{"compound": "Ge7V3O20", "space_group": "Cmmm", "method": "r²SCAN+U", "formation energy with respect to competing phases [meV/atom]": 1}
{"compound": "Ga2Al4O9", "space_group": "C2/m", "method": "r2SCAN meta-GGA", "formation energy with respect to competing phases [meV/atom]": 9}
{"compound": "Ca₂Sr₂Ba₂H₇Cl₄F", "space_group": "Pmm2, no. 25", "method": "r2SCAN meta-GGA", "formation energy with respect to competing phases [meV/atom]": 39}
{"compound": "Ag5MgBeAl5Te12", "space_group": "C2", "method": "HSEsol", "formation energy with respect to competing phases [meV/atom]": 11}
{"compound": "BePt₈", "space_group": "I4/mmm, no. 139", "method": "r2SCAN meta-GGA", "formation energy with respect to competing phases [meV/atom]": 53, "electronic DOS g(EF) [per eV per atom]": 0.80}
{"compound": "Rb2Hf6N9", "space_group": "R-3", "method": "r2SCAN meta-GGA", "formation energy with respect to competing phases [meV/atom]": 65, "electronic DOS g(EF) [per eV per atom]": 0.34}
{"compound": "BiPbRbTeO₆", "space_group": "Pmn2₁, no. 31", "method": "r2SCAN meta-GGA", "formation energy with respect to competing phases [meV/atom]": 5}
{"compound": "GdAs₃₁Te₁₆Se₃₂", "space_group": "Cm, no. 8", "method": "r²SCAN+rVV10", "formation energy with respect to competing phases [meV/atom]": 9}
{"compound": "RuPt4", "space_group": "R-3m", "method": "r2SCAN meta-GGA", "formation energy with respect to competing phases [meV/atom]": 15, "electronic DOS g(EF) [per eV per atom]": 1.38}
{"compound": "Ge₂Nb₉S₆", "space_group": "P6̄2m, no. 189", "method": "r2SCAN meta-GGA", "formation energy with respect to competing phases [meV/atom]": 64, "electronic DOS g(EF) [per eV per atom]": 0.52}
{"compound": "SnAl₆Pb₂Si₆O₂₄", "space_group": "P3̄, no. 147", "method": "r2SCAN meta-GGA", "formation energy with respect to competing phases [meV/atom]": 21}
{"compound": "BaSrGeSi3", "space_group": "Pnma", "method": "r2SCAN meta-GGA", "formation energy with respect to competing phases [meV/atom]": 14, "E_coh [eV per atom]": 4.09}